Calculated properties

compound	space group	system	measured	functional	theoretical minimum vertical band gap [eV]
KLiHfN$_2$	P$\bar{4}$m2	-	-	DFT-r2SCAN	2.914
TiO$_2$	P2$_1$/c	at the lattice parameters of HfO$_2$	unstrained TiO2 (anatase, I41/amd): smallest direct gap = 3.5 eV	GW (G0W0 from PBEsol)	4.226